DFT results

We ran DFT (PBE) on the (10-10) surface of CoAl in R-3m (5.5 Å film) and found that its γ_surf is 1.70 J m⁻².

When trigonal Co1 Ni1 Pt1 in P3m1, #156 is calculated with SevenNet-0 (machine-learned potential), the compression modulus is 246 GPa.

We ran DFT (PBE) on PtSeTe in P3m1 and found that its unit cell dimension a is 3.950 Å, its unit-cell edge length c is 5.182 Å, its calculated density is 9.527 g/cm³, its mean NN distance is 2.627 Å and its minimum atomic pair distance r_min is 2.607 Å.

When monoclinic ordered Sn0.5Ge0.5S in Cm, #8 is calculated with DFT (LDA) (remark: doubtful: it includes the strain energy of another functional's geometry), the E_form is -0.39 eV/atom.